Calculated properties

- TlNbOBr$_{4}$ (space group #5), T/K = 300: r2SCAN+rVV10 frequency at 50% cumulative lattice thermal conductivity for 100 nm grains 220 cm^-1, frequency at 90% cumulative lattice thermal conductivity for 100 nm grains 811 cm^-1
- β′-Gd$_{2}$Mo$_{3}$O$_{12}$, T/K = 300: DFT (r2SCAN) frequency ω at which the normalized cumulative κ$_{L}$ reaches 50% 27 cm^-1, frequency ω at which the normalized cumulative κ$_{L}$ reaches 90% 178 cm^-1
- La1 Ni1 O6 Te1 (space group C2), at T = 300 K: r2SCAN+U median mean free path Λ of thermal energy carriers 26 nm, median group velocity of heat-carrying phonons 3.0 km s⁻¹, median τ$_{ph}$ (heat carriers) 8.4 ps
- Zn$_{2}$TaN$_{3}$ (space group #36): DFT (r2SCAN) vibrational free energy at 50 K 67 meV atom⁻¹, vibrational free energy at 100 K 65 meV atom⁻¹, vibrational free energy at 200 K 54 meV atom⁻¹, vibrational free energy at 298 K 36 meV atom⁻¹, vibrational free energy at 600 K -56 meV atom⁻¹, vibrational free energy at 1000 K -232 meV atom⁻¹